Crystal & Case & Functional & Remark & Fermi level above the 4H-SiC VBM at which charge states +1 and 0 have equal formation energy [eV] \\
\hline
near-interface V_O at the 4H-SiC(11-20)/SiO$_{2}$ interface & 3.9 Å deep in the a-SiO$_{2}$ layer measured from interface 1, bonded to 2 Si & DFT-r2SCAN & one site in one model; one charge is only metastable; the same calculation in HSE06 missed its lab check & -1.81 \\